Formula & Case & Theory & Remark & log10 of the equilibrium site occupancy (fraction of sites) by the intact molecule at 250 °C, neglecting reactions \\
\hline
bare W(110) slab & (tert-butylimido)tris(dimethylamido)tantalum adsorbed on a full inhibitor layer of butanethiol (bound by BuSH → C4H9* + S* + ½ H2; 2.7 per nm²), 1.48 nm² supercell, gas pressure 10 Pa & transition-state theory on optB88-vdW//r²SCAN+rVV10 & not checked against measurements; with estimated vibrations & -5.6 \\
methylated amorphous SiO$_{2}$ with 2.8 Si-CH$_{3}$/nm² and 1.4 OH/nm² (model of SiOCH) & dicarbonyl(cyclopentadienyl)(ethyl)ruthenium adsorbed on a full inhibitor layer of bis(dimethylamino)dimethylsilane (bound by SiMe2(NMe2)2 + H* → SiC4H12N* + C2H7N; 0.7 per nm²), 1.45 nm² supercell, gas pressure 10 Pa & transition-state theory on optB88-vdW//r²SCAN+rVV10 & not checked against measurements; one patch of a glass that a learned potential made; the slab may have a lower form; with estimated vibrations & -6.4 \\